* ZnSnSb2 (zinc tin antimonide) (I-42d), (110)-oriented surface, 6.7 Å thick layer: r²SCAN+rVV10 vacuum work function 4.79 eV
* ZrTiSi2 (P21/m), (010) surface, 5.5 Å film: BLYP vacuum work function 3.27 eV